ZnY3Mg2 (space group #164) | r²SCAN-L | E_form: -0.2 eV atom⁻¹
GaCa2Ge (space group #38) | DFT-PBEsol | E_form: -0.6 eV atom⁻¹
WTiK2N4 (space group #82) | DFT (LDA) (remark: doubtful: it includes the strain energy of another functional's geometry) | E_form: -1.0 eV atom⁻¹
PtHfS4 (space group #164) | MS0 (remark: doubtful: it includes the strain energy of another functional's geometry) | E_form: -1.0 eV atom⁻¹